Calculated properties

Q: What does HSE give for hexagonal MoTe2 (P63/mmc, no. 194)?
A: The complexity factor of the holes in HSE06 is 1.3, the density-of-states mass of the holes in HSE06 is 1.46 mₑ, the hole mass in HSE06, in the lightest direction is 0.94 mₑ, the hole mass in HSE06, in the heaviest direction is 3.16 mₑ, the least vertical distance from the holes' band to the next, near its edge, in HSE06 is 0.00 eV and the assured complexity factor of the holes in HSE06 is 1.3.